A surface Zr atom (bonded to 6 O, and to Cl of the adsorbate; 1.5 Å below the adsorbate-free surface's top heavy atom; one of 2 alike) beside intact adsorbed TiCl4 on hydroxylated m-ZrO$_{2}$(-111) slab with 4.5 bridge-bonded OH per nm² of surface (surface coverage 0.75 nm⁻²) was studied in PBEsol ΔSCF on r2SCAN+rVV10 geometries (remark: its lab check passed, but had no case like this; a bond of the surface opens; less sure for a transition metal in a compound), where its ΔE$_{B}$(Zr 3d5/2) relative to the substrate line equals 0.14 eV.